Calculated properties

* gaseous GaCl2(NEtMe), name: dichloro(ethylmethylamido)gallium: binary-encounter-Bethe (BEB) theory on Hartree-Fock orbitals with an ωB97M-V threshold (remark: this method missed its lab check) peak electron-impact total ionization cross section (TICS) 18.5 Å²
* gaseous NF3, name: nitrogen trifluoride: binary-encounter-Bethe (BEB) theory on G0W0 levels//ωB97X-D3(BJ) (remark: this method missed its lab check) peak electron-impact total ionization cross section (TICS) 5.18 Å²